Formula; Symmetry; System; Functional; Result
Ni2CuAgC8N8; Amm2; -; rev-vdW-DF2+U; net magnetic moment μ 0.10 μ_B/atom
BaNiPF; P4/nmm, #129; +0.8% biaxial strain in the (001) plane; PBEsol+DMFT; theoretical band gap 0.00 eV